PBE+D2 gives Pd6GeSi2 in P-6, no. 174 (-1.5% biaxial strain parallel to (0001)) (remark: doubtful: the k-mesh, or the interpolation on it, may be too coarse) a mean density of states in a window of roughly ±0.2 eV centred on E_F of 0.226 states/eV per atom.
PBEsol gives MnFe2Ni9 in Cmmm a mean atomic volume of 10.7 Å^3/atom.